Formula & Symmetry & System & Method & Remark & Substitutional energy [eV] \\
\hline
La2Rh3Ni & R-3m & Au substituting for Rh, 1 in 12 & optB88-vdW & doubtful: it includes the strain energy of another functional's geometry & 0.14 \\
Nb$_6$Zn$_7$ & R$\bar{3}$m, #166 & W$_{Nb}$ defect (15-fold site), 1 in every 24 substituted & GGA-PBEsol & - & 0.61 \\
As2Se3 & C2/m & C substituting for As (3-fold site), 1 in 12 & GGA-PBEsol & doubtful: it includes the strain energy of another functional's geometry & 3.45 \\
Ca2ScRh7P3 & I-4m2 & Ti substituting for Ca, 1 in 4 & PET-MAD-S 1.6 (machine-learned potential) & - & 0.92 \\
CdSnAsSb & Cc, #9 & Mg$_{Cd}$ defect, 1 in every 8 substituted & HSE & - & -0.64 \\
Co8N & Fm-3m & P substituting for N, 1 in 4 & r²SCAN & - & 1.33 \\
Heusler MnCo2Si & Fm-3m & Ca substituting for Co, 1 in 16 & r²SCAN & - & 4.55 \\
TaTe$_2$Br$_2$ & C2/m, #12 & I$_{Te}$ defect (4-fold site), 1 in every 16 substituted & SevenNet-0 (machine-learned potential) & doubtful: it includes the strain energy of another functional's geometry & 0.17 \\
ZrTiPd$_2$Cu$_2$In$_2$ & P$\bar{4}$m2, #115 & Nb$_{Zr}$ defect, 1 in every 4 substituted & r²SCAN & - & 1.25 \\
LaY2Ni4Zn2 & C2/m & Ti substituting for Y, 1 in 8 & r2SCAN+SOC & doubtful: it includes the strain energy of another functional's geometry & 0.94 \\
In$_4$GaP$_3$Sb$_2$ & F222, #22 & Sn$_{Sb}$ defect, 1 in every 6 substituted & PET-OMat-S (machine-learned potential) & - & 0.52 \\
Sr2Au4InSn3 & C222 & Pt substituting for Au (site 2 of 3), 1 in 12 & HSE & - & -0.67 \\